Crystal; Case; Functional; Remark; Rh 3d5/2 binding energy (referenced to the Fermi level, calibrated to one measured line) [eV]; Rh 3d5/2 binding energy shift relative to the substrate peak [eV]
bare Rh(111); "surface Rh atom (bonded to 9 Rh, and to F of the adsorbate; level with the adsorbate-free surface's top heavy atom; one of 8 alike) beside reacted NF3 (split into N (on Rh) and 3 × F (on Rh)), coverage 1.01 per nm²"; PBEsol ΔSCF on r²SCAN+rVV10 geometries; "its lab check passed, but had no case like this; other products may be lower"; 306.86; -0.36